DFT results

Q: What does r2SCAN+rVV10 give for Y2NbS5 (P1, #1)?
A: The formation energy from the elements is -1.9 eV per atom.

Q: What does r2SCAN+rVV10 give for Pb3Se4 (P2, #3)?
A: The formation energy from the elements is -0.6 eV per atom.

Task: estimate the r2SCAN result for LaMoGa (Pnma).
Answer: formation energy from the elements -0.1 eV per atom

Task: estimate the r2SCAN result for Nb3Al2C (P4132).
Answer: formation energy from the elements -0.6 eV per atom